Simulation summary

- monoclinic HfO2(001) between Ti3AlC(001) electrodes, F on C's site (2.1 Å into the electrode from the electrode's outer plane; nearest its centre are F at 0.0 Å, Ti at 2.1 Å and Ti at 2.1 Å) in a stack: PBEsol on r2SCAN geometries (remark: atoms' shifts narrowly missed their lab check; one small model of the interface; includes a wider rearrangement of the stack; the stack's own moments are left out) change in Al 2p binding energy on introducing the defect (initial-state model, single-atom value, highest among 3 kinds of site 3.5 Å from the defect centre) 0.11 eV, defect-induced initial-state ΔE_B(Al 2p) for one atom at a distance of 3.6 Å from the defect center 0.01 eV, defect-induced initial-state ΔE_B(Al 2p) for one atom at a distance of 3.7 Å from the defect center 0.00 eV, defect-induced initial-state ΔE_B(C 1s) for one atom at a distance of 4.0 Å from the defect center 0.04 eV, defect-induced initial-state ΔE_B(C 1s) for one atom at a distance of 4.1 Å from the defect center 0.06 eV
- amorphous Al2O3 on amorphous In3GaZn2O8, O vacancy with added N (charge -1; 0.1 Å into the amorphous In3GaZn2O8 from the interface; nearest its centre are N at 0.0 Å, Al at 1.8 Å and Ga at 1.9 Å) in a stack: PBEsol on HSE06 geometries (remark: atoms' shifts narrowly missed their lab check; one small model of the interface) defect-induced initial-state ΔE_B(Al 2p) for one atom at a distance of 1.8 Å from the defect center -0.48 eV, defect-induced initial-state ΔE_B(Ga 2p) for one atom at a distance of 1.9 Å from the defect center -0.32 eV, defect-induced initial-state ΔE_B(In 3d) for one atom at a distance of 2.1 Å from the defect center -0.47 eV, defect-induced initial-state ΔE_B(Al 2p) for one atom at a distance of 2.4 Å from the defect center 0.23 eV, initial-state O 1s BE shift due to the defect for the atom with the lower of 2 distinct values 2.7 Å from its center -0.44 eV, initial-state O 1s core-level shift (CLS) in binding energy due to the defect for a single atom at 2.7 Å from its centre (higher in value of 2 inequivalent sites there) -0.24 eV
- Al2O3/4H-SiC(0001), interstitial H (charge +1; 4.0 Å into the amorphous Al2O3 from the interface at the Si face (0001) of 4H-SiC; nearest its centre are H at 0.0 Å, O at 1.0 Å and O at 2.2 Å) in a stack: PBEsol on HSE06 geometries (remark: atoms' shifts narrowly missed their lab check; one small model of the interface) defect-induced initial-state ΔE_B(Al 2p) for one atom at a distance of 3.1 Å from the defect center 0.31 eV, defect-induced initial-state ΔE_B(O 1s) for one atom at a distance of 3.1 Å from the defect center 0.52 eV, defect-induced initial-state ΔE_B(O 1s) for one atom at a distance of 3.2 Å from the defect center 0.44 eV